vdW-DF-C09 run on Hg2Zn6S5Se3 (R3m), As replacing Se (site 1 of 3), 1 in every 9 substituted (remark: doubtful) finished: net spin moment of the cell = 0.230 μB, largest spin moment on one atom = 0.078 μB